Task: estimate the r2SCAN result for CuIr3Y4 in P4/mmm.
Answer: reflectance (λ = 450 nm) 38 %, reflectance (λ = 550 nm) 41 %, reflectance (λ = 633 nm) 54 % and reflectance (λ = 650 nm) 57 %

Q: What does r2SCAN+rVV10 give for Pd2Ba6HBr3 in C2/m?
A: The reflectance (λ = 450 nm) is 19 %, the reflectance (λ = 550 nm) is 20 %, the reflectance (λ = 633 nm) is 29 % and the reflectance (λ = 650 nm) is 32 %.